DFT (PBEsol) gives a neutral B vacancy (site 2 of 5) in InB5P3As3 (Cm) (36-atom cell, from the pure elements) a formation energy of -0.1 eV. hybrid DFT (HSE06) gives a neutral Br-on-Pd antisite in K5PdO2Br (P4/mmm) (36-atom cell, from the pure elements) (remark: doubtful: it includes the strain energy of another functional's geometry) a formation energy of 0.5 eV.